First-principles data

At the r2SCAN on HSE06 geometries level, a vacant O site neighboring In at the Ga position in β-gallium oxide (space group C2/m) (charge +1, spin 1/2, on the Ga site with 4 O at a mean 1.84 Å and the O site with 3 Ga at a mean 1.91 Å, about Cs symmetry, nucleus: O with 3 Ga at 1.84 to 1.97 Å, 3.05 Å from the atom with the most spin, mean of 2 alike) (remark: this charge is never the stable one; in a test radical the isotropic part was over 25% off the all-electron value) shows an isotropic ¹⁷O hyperfine coupling a of -18.2 MHz and an axial ¹⁷O hyperfine coupling b (A∥ = a + 2b) of -3.92 MHz.
At the rev-vdW-DF2//r2SCAN+rVV10 level, the reaction N-H* + Ta(NMe2)5 → N-Ta(NMe2)4* + HNMe2 (first ligand exchange) on TiN(111), with a full layer of NH in the places of the next N (0.93 nm² cell) (remark: r2SCAN+rVV10 missed its lab check on barriers; crowded by its periodic images; the path was followed in a higher electronic state) shows an activation barrier (from the adsorbed state) of 2.02 eV, a transition-state energy (relative to the separated reactants) of 1.21 eV and a reverse barrier (from an intermediate) of 0.15 eV.
According to ωB97M-V/C-PCM//B3LYP-D4, the aqueous cleavage of the Si-O bond of SiF3-OPO(OH)2 (a cluster model of phosphosilicate glass) by acid hydrolysis with H3O⁺ (3 further explicit waters, etchant at 1 mol/L, associative path) (remark: this method missed its lab check; probably too high, as the hydronium must stay beside the bond) has a Gibbs energy of the first intermediate relative to the separated reactants (adduct, 25 °C) of 12.4 kJ/mol.
According to ωB97X-D3(BJ), ScBr2I + HI → ScBrI2 + HBr (gas-phase protonolysis) has a Sc-I distance (new bond in the first product) of 2.60 Å, a Sc-I Mayer bond order (new bond in the first product) of 1.19, a Hirshfeld charge on the Sc in the first product of 0.51 e, a H-Br distance (new bond in the second product) of 1.42 Å and a H-Br Mayer bond order (new bond in the second product) of 0.99.